DFT results

Task: estimate the HSE06 on r2SCAN+rVV10 geometries result for Y-doped polar orthorhombic HfO₂ (Pca2₁) with Y on 12.5% of cation sites, compensating vacancies on 3.12% of O sites, and the dopants filling adjacent cation planes normal to b in turn (zero stress, Hf₂₈Y₄O₆₂ supercell, homogeneous switching via Pbcm with O atoms crossing the cation planes) (remark: not checked against measurements).
Answer: energy barrier for polarization reversal 188.9 meV per formula unit

Task: estimate the r2SCAN result for an O atom (bonded to 2 In and 1 Ga; 2.77 Å from the defect) at an O vacancy holding one H (charge +1; as H on metal; the missing O was bonded to 3 Ga; nearest metals Ga at 2.0 Å, Ga at 2.1 Å, Ga at 2.2 Å, In at 3.5 Å and In at 3.7 Å) in amorphous In-Ga-O with In:Ga = 1:5 (remark: not checked against measurements; a learned potential made the glass; without the cell's charged background, about 0.2 eV higher per unit of positive charge; with the core hole its sign may differ).
Answer: O 1s BE shift (initial state only) vs. mean O BE of the defect-free film -0.69 eV and initial-state oxygen 1s core-electron binding energy minus that of the same atom without the defect 0.23 eV

Task: estimate the r2SCAN result for Sn on Si's site in Mo3Si [Pm-3n] (remark: not checked against measurements).
Answer: Sn impurity formation energy, referenced to bulk Sn and bulk Si 1.74 eV

Q: What does r2SCAN give for chlorine diffusion in bulk face-centered cubic gold (remark: this method missed its lab check)?
A: The Em of the Cl–vacancy complex on Au sites is 0.74 eV.